DFT results

Calculations on thermal ALD of Ir on Ir(111) from Ir(C2H4)2Cp, then H2 (doses: 10 Pa for 2 s then 100 Pa for 10 s, with 5 s purges) with a mean-field microkinetic model on RPBE//rev-vdW-DF2 (worse than guessing on published processes) (remark: this model missed its lab check; the model has no sink for the precursor's carbon, so any that stays limits growth; no growth of Ir; that may be false, as this functional puts deposition too far uphill) yield a net Ir growth per cycle (100 °C) of 0.00 atoms/nm², a net Ir growth per cycle (200 °C) of 0.00 atoms/nm², a net Ir growth per cycle (300 °C) of 0.00 atoms/nm² and a net Ir growth per cycle (400 °C) of 0.00 atoms/nm².